[DD-PBE0 on HSE06 geometries] wurtzite AlN (P63mc), Hf on Al's site next to a vacancy of N, charge 0, spin 1, about Cs symmetry, nucleus: Al with 4 N at 1.89 to 1.93 Å, 4.82 Å from the atom with the most spin: ²⁷Al quadrupolar coupling constant = 3.98 MHz, local spin population from Voronoi analysis = 0.007 electrons
[HSE06] α-aluminum oxide, substitutional Ga on the Al site complexed with interstitial O, charge -1, spin 1/2, about C1 symmetry, nucleus: Al with 6 O at 1.83 to 2.05 Å, 1.85 Å from the atom with the most spin (remark: this charge is never the stable one): ²⁷Al quadrupolar coupling constant = -7.57 MHz, η_EFG = 0.76, local spin population from Voronoi analysis = -0.004 electrons, s contribution to the site's PAW-sphere spin magnetisation = -0.002 electrons, local p-channel spin population (PAW-sphere projection) = -0.003 electrons, d-orbital spin population in the atom's PAW sphere = -0.001 electrons